Calculated properties

## carborundum (SiC) (P6_3mc), extrinsic SF on (0001)
PBEsol on r²SCAN geometries results
−eΔφ across the fault, going toward the cation face (φ = electrostatic potential): -0.375 eV

## gas-phase ion-pair formation e⁻ + MoCpCl(CO)3 → MoCp(CO)3⁺ + Cl⁻ + e⁻
r²SCAN-D4//ωB97X-D3(BJ) results
remark: not checked against measurements
minimum energy thermochemically required for the reaction at 0 K: 6.99 eV

## a-Al2O3 (7.2 OH/nm²), tricarbonyl(cycloheptatriene)molybdenum adsorbed on a full inhibitor layer of acetylacetone (enol) (bound by Hacac + OH* → C5H7O2* + H2O; 3.6 per nm²), 1.11 nm² surface unit cell
r²SCAN+rVV10 results
remark: one patch of a glass that a learned potential made; the slab has a lower form
smallest separation between an C atom of the molecule and an H atom of an inhibitor: 2.63 angstrom
z(Mo, precursor) − z(top heavy atom, undisturbed layer): 2.6 angstrom
net Bader charge of the adsorbed molecule: -0.02 e

## Si–N bond cleavage by aqueous OH⁻ in the silicon nitride cluster model Si(NH2)F2-N(SiH3)2, associative pathway, 3 additional explicit waters, etchant concentration 1 mol/L
ωB97M-V/C-PCM//B3LYP-D4 results
remark: this method missed its lab check; the change with temperature is unreliable; ωB97M-V's Si-N barriers are far below those from measured etch rates
decadic logarithm of the Eyring–Polanyi rate per bond in s⁻¹ at 80 °C with etchant at 1 mol dm⁻³: 2.8